With PET-MAD, by classical dynamics, we obtain for HfCu₂Si₂ (hafnium copper silicide) in I4/mmm, tetragonal (temperature: 1600) a mean linear thermal expansion from 300 K to 1600 K in dynamics under a universal potential of 16.5 10⁻⁶/K.